Simulation summary

crystal, symmetry, case, functional, result
hexagonal TlGaSSe, P6_3mc, "+3.6% [11-20] uniaxial strain, lateral dimensions fixed", PET-OMat-S+D3(BJ) (machine-learned potential), total energy per atom referenced to zero strain 6.523 meV atom⁻¹; longitudinal stress in uniaxial tension (+) or compression (−) 2.193 GPa
monoclinic ordered MoTe1.75Se0.25, Cm, (100) in-plane biaxial strain of -1.2%, r²SCAN+rVV10, V/N 24.7 Å^3/atom
InSe, Pm-3m, on the lattice of InTe, DFT-LDA, density of electronic states g(E) within roughly 0.2 eV on either side of the Fermi level 0.786 states/eV per atom; mean magnitude of the group velocity on the Fermi surface 5.151 10⁵ m/s
monoclinic Cr3WTi2C6, C2/m, uniaxially strained by -1.5% along [010], r2SCAN meta-GGA, density of electronic states g(E) within roughly 0.4 eV on either side of the Fermi level 0.396 states/eV per atom; DOS spin polarization near EF 39.47 %; max. atomic spin moment ms 2.274 μB; total energy per atom referenced to zero strain 3.035 meV atom⁻¹; longitudinal stress in uniaxial tension (+) or compression (−) -6.791 GPa